Calculated properties

Task: estimate the RPBE on r2SCAN geometries result for Cu impurity in zirconium diboride (ZrB₂) (P6/mmm) (rich limits set by the pure elements or spontaneous vacancies, ignoring other compounds) (remark: the same calculation in r2SCAN missed its lab check; may not be converged with the cell's size; this route is in doubt).
Answer: Zr-rich equilibrium activation enthalpy of diffusion via V_Zr, with its most stable site as the zero of energy 12.84 eV and activation energy for Zr-vacancy-mediated diffusion at equilibrium under B-rich conditions, referenced to the most stable site 6.17 eV